The reaction O-H* + HfCpCl3 → O-Hf(C5H5)Cl2* + HCl (HfCpCl3 = trichloro(cyclopentadienyl)hafnium) at a full inhibitor layer of bis(dimethylamino)dimethylsilane (bound by SiMe2(NMe2)2 + H* → SiC4H12N* + C2H7N; 1.7 per nm²) on amorphous HfO2 surface with an OH density of 6.7 nm⁻² (1.19 nm² cell) was studied in HSE06-D3(BJ)//r2SCAN+rVV10 (remark: not checked against measurements; from a constrained structure, not a true saddle; one patch of a glass that a learned potential made), where its transition-state energy relative to the separated reactants equals -0.56 eV, its energy barrier with respect to the adsorbed state equals 0.19 eV and its transition-state energy difference between the inhibited and uninhibited surfaces (inhibited − uninhibited, each at its best site) equals 0.85 eV.